First-principles data

r2SCAN predicts that the Ru(Al) defect (next to 8 Al and 3 Mn) in gamma2-Al8Mn5 (site fraction 1/16) has a lattice constant a of 12.79 Å, a lattice constant c of 7.986 Å, a mean distance from the doped site to its 11 nearest neighbours of 2.718 Å and a change in volume per atom of 1.284 %.

r2SCAN gives orthorhombic Mo4NiPt2Ru (Amm2) a lattice constant a of 4.460 Å, a lattice constant b of 5.465 Å, a lattice constant c of 9.565 Å, a density of 13.30 g/cm³, a mean distance to the nearest neighbour of 2.717 Å and a mean distance from Ru to its 12 nearest neighbours of 2.743 Å.

In the lab, Na3P (P63/mmc) shows a = 4.99 Å (Na3As type). r2SCAN gives hexagonal sodium phosphide a lattice constant a of 4.917 Å and a lattice constant c of 8.761 Å.

r2SCAN gives orthorhombic Ni8SbSn2 (Immm) a lattice constant a of 3.681 Å, a lattice constant b of 7.289 Å and a lattice constant c of 10.97 Å.